{"formula": "gamma-MoC", "sg": "P-6m2", "case": "Ga substituting for Mo, 1 in 18", "xc": "DFT-PBEsol", "density of states within about 0.4 eV of the Fermi level [states/eV per atom]": 0.303}
{"formula": "MgCd3Sc6Ag2", "sg": "I4mm", "xc": "DFT-PBEsol", "bulk modulus [GPa]": 75}